First-principles data

CaMg2Tl4Al2 (space group #12) was studied in WC, where its density of states within about 0.4 eV of the Fermi level equals 0.402 states/eV per atom.
A neutral Ni-on-Ru antisite (next to 9 Al, 1 Ni and 4 Ru) in Ru2NiAgAl6 (space group Amm2) (30-atom cell) was studied in WC, where its density of states within about 0.4 eV of the Fermi level equals 0.299 states/eV per atom.
A neutral vacant Mg site (14-fold site) in CaMg6Cu6 (space group #191) (39 atoms per supercell) was studied in GAM, where its density of states within about 0.4 eV of the Fermi level equals 0.412 states/eV per atom.
Within r2SCAN+rVV10, TaCo (space group #194) is found to have a density of states within about 0.4 eV of the Fermi level of 1.094 states/eV per atom.
Within GGA-PBEsol, neutral antisite Pt on the Mg sublattice in Sr2MgPt4Ga3 (space group #115) (40 atoms per supercell) is found to have a density of states within about 0.4 eV of the Fermi level of 0.428 states/eV per atom.
A S-for-O substitution (4-fold site) in Cu2WO5 (space group #12) (1-in-20 replacement) was studied in GGA-PBEsol, where its density of states within about 0.4 eV of the Fermi level equals 0.343 states/eV per atom, its spin polarisation near the Fermi level equals -4.83 %, its net spin moment of the cell equals 0.235 μB and its largest spin moment on one atom equals 0.466 μB.
Within BLYP, a neutral vacant Ca site (site 1 of 2) in Ca8As5Se (space group #82) (28 atoms per supercell) is found to have a density of states within about 0.4 eV of the Fermi level of 0.471 states/eV per atom.
VZn3Ga3 (space group R-3m) was studied in GGA-PBEsol, where its density of states within about 0.4 eV of the Fermi level equals 0.285 states/eV per atom, its shear modulus (Hill average) equals 64.56 GPa, its Young's modulus (Hill average) equals 160.9 GPa, its elastic constant C11 equals 217.2 GPa, its elastic constant C12 equals 68.34 GPa and its elastic constant C13 equals 49.36 GPa.
Neutral antisite Mo on the Ru sublattice (8-fold site) in Mo2Ru4CuAl (space group #166) (32 atoms per supercell) was studied in HSE, where its density of states within about 0.4 eV of the Fermi level equals 0.265 states/eV per atom.
A Ni-for-Cu substitution (site 2 of 4) in ζ-Cu10Sn3 (space group #176) (1-in-20 replacement) was studied in HSEsol (remark: doubtful), where its density of states within about 0.4 eV of the Fermi level equals 0.187 states/eV per atom.
Sr2PdCu4Sb3 (space group #21) was studied in HSE, where its density of states within about 0.4 eV of the Fermi level equals 0.225 states/eV per atom.
Within TM, Au5Cu2 (space group #15) is found to have a density of states within about 0.4 eV of the Fermi level of 0.314 states/eV per atom.
Within GGA-PBEsol, Ti2Mn3PdCd2 (space group Fmmm) (remark: doubtful) is found to have a density of states within about 0.4 eV of the Fermi level of 0.730 states/eV per atom, a spin polarisation near the Fermi level of -66.62 % and a largest spin moment on one atom of 2.442 μB.
Within HSE, Co substituting for Cu in NiCu2Al3 (space group P4/mmm) (1 in 8) is found to have a density of states within about 0.4 eV of the Fermi level of 0.195 states/eV per atom.
An As-for-N substitution in MgHf3N (space group #63) (dopant: As, 16.7%) was studied in SOGGA11, where its density of states within about 0.4 eV of the Fermi level equals 0.549 states/eV per atom.
Within GGA-PBEsol, delta-chromium is found to have a density of states within about 0.4 eV of the Fermi level of 0.824 states/eV per atom.